Calculated properties

hexagonal Mg4Rh2SnGe in #187, (11-20) surface, slab thickness = 6.6 Å by r²SCAN -> mean distance to the nearest neighbour 2.636 Å, distance between the film's outermost nuclei 4.873 Å, shortest distance between two atoms 2.354 Å
hexagonal Ca3PdGa3Ge2 in #189, (10-10) surface, slab thickness = 17.9 Å by r²SCAN -> density of states within about 0.2 eV of the Fermi level 0.436 states/eV per atom
orthorhombic Hf4Nb2TiC7 in #44, vanadium at the Nb position (site 1 of 2), site fraction 1/4 by r²SCAN -> lattice constant a 3.205 Å, lattice constant b 4.539 Å, lattice constant c 22.44 Å, mean distance from the doped site to its 6 nearest neighbours 2.222 Å, change in volume per atom -1.222 %
orthorhombic V5Cu in #65, (010) surface, slab thickness = 18.0 Å by BEEF-vdW (remark: doubtful: it includes the strain energy of another functional's geometry) -> surface energy 2.9 J/m²